Calculated properties

Crystal	Space group	Theory	Remark	Result
NbN(10-10) [P-6m2]/NaH(100) [Fm-3m] interface	-	r2SCAN+rVV10 with HSE06 band edges	this method failed a lab check: a barrier's change between two metals on one substrate	electron barrier 3.52 eV; hole barrier 1.37 eV
I41/a HfGeO4(112) on I41/amd ZrSiO4(100)	-	r2SCAN+rVV10 with HSE06 band edges	-	valence offset (film less substrate) 0.325 eV; conduction offset (film less substrate) 0.0784 eV
Cd3TeS2	#43	r2SCAN+rVV10	-	net magnetic moment 0.00 μB per atom
MgO2H2(0001) [P-3m1] grown on Ge(111) [Fd-3m]	-	r2SCAN+rVV10 with HSE06 band edges	-	valence offset (film less substrate) -1.11 eV; conduction offset (film less substrate) 4.76 eV